Simulation summary

Compound, Symmetry, System, Theory, Remark, Result, experiment
K4HClBr2, P2/m, "Se substituting for Cl, 1 in 4", rMS-RPBEl, "doubtful: differences from other cells or methods may come from unequal k-meshes, smearings or other settings", largest local magnetic moment (spin contribution) 0.515 μ_B, -
perovskite YTiO3, Pnma, -, r2SCAN+D3(BJ), -, largest local magnetic moment (spin contribution) 0.712 μ_B, "ordered moment = 0.77 μB (powder, for Ti, low temperature, neutron diffraction)"
rhombohedral VSe2, "R3m, no. 160", -, r2SCAN-L, -, largest local magnetic moment (spin contribution) 1.036 μ_B, -
Mg3MnO4, Cmmm, -, WC, -, largest local magnetic moment (spin contribution) 4.314 μ_B, -
cubic Cm3CdO4, "Pm-3m, no. 221", -, HSEsol, not the ground state, largest local magnetic moment (spin contribution) 6.563 μ_B; formation energy with respect to the Fm-3m phases of curium monoxide and CdO 5.727 meV/atom, -
TiVO4, P21/m, "(010) surface, 5.5 Å film", HSE06, -, largest local magnetic moment (spin contribution) 0.827 μ_B, -
trigonal YIr2O6, "P-31m, no. 162", "(11-20) face, t_film = 7.8 Å", PBEsol, "not the ground state; doubtful: the cells may differ in a second way, such as a distortion that only some of them made, so their differences needn't come from the stated change", largest local magnetic moment (spin contribution) 0.089 μ_B, -
monoclinic AgNCO, "P2_1/m, no. 11", "oxygen-site germanium, substituted fraction x = 1/8", TASK, "doubtful: differences from other cells or methods may come from unequal k-meshes, smearings or other settings", largest local magnetic moment (spin contribution) 0.515 μ_B, -